DFT results

According to DFT-HSE06, tin substituting for gallium (site 2 of 2) in Ga3Al4BN8 in Cm (1 in every 12 substituted) has a substitution energy E_sub of 3.94 eV.
According to DFT-PBEsol, palladium substituting for gold in Ca2AuAg in Fm-3m (1 in every 8 substituted) has a substitution energy E_sub of 0.32 eV.
At the PET-MAD-S 1.6 (machine-learned potential) level, Ba substituting for La in CaLaPdCu in Amm2 (1 in 6) shows a substitution energy E_sub of 0.60 eV.
According to r2SCAN+SOC, gallium substituting for indium (site 2 of 3) in Pt3In2 in P6_3/mmc (1 in every 16 substituted) (remark: doubtful: it includes the strain energy of another functional's geometry) has a substitution energy E_sub of -0.04 eV.
According to TM, bismuth substituting for tin (site 4 of 7) in MgSn7O8 in I4mm (1 in every 14 substituted) (remark: doubtful: it includes the strain energy of another functional's geometry) has a substitution energy E_sub of 0.99 eV.
At the PET-OMAD-S (machine-learned potential) level, silicon substituting for arsenic in ordered YAs0.25Sb0.75 in Cmmm (1 in every 4 substituted) shows a substitution energy E_sub of 1.94 eV.
According to DFT-HSE06, silver substituting for copper (site 1 of 2) in kesterite copper zinc germanium sulfide in I-4 (1 in every 8 substituted) (remark: doubtful: it includes the strain energy of another functional's geometry) has a substitution energy E_sub of 0.61 eV.
At the DFT-r2SCAN level, sodium substituting for silicon in orthorhombic beryllium silicon nitride in Pna2_1 (1 in every 8 substituted) shows a substitution energy E_sub of 9.32 eV.